r2SCAN+rVV10 predicts that a Hf atom (in Cl2Hf; bonded to 2 Cl, and to 2 O of the surface) of the adsorbed product of the step O-HfCl3* + H → O-HfCl2* + HCl (earlier: HfCl4 binds at O-H and loses Cl as HCl) on α-cristobalite SiO2(101) with 4.9 single silanols per nm² (coverage 0.61 per nm²) (remark: the product may have lower forms) has a shortest bond length Hf-Cl of 2.32 Å, a longest bond length Hf-Cl of 2.41 Å, a shortest bond length Hf-O (to the surface) of 1.94 Å, a longest bond length Hf-O (to the surface) of 2.30 Å and a height above the adsorbate-free surface's top heavy atom of 1.1 Å.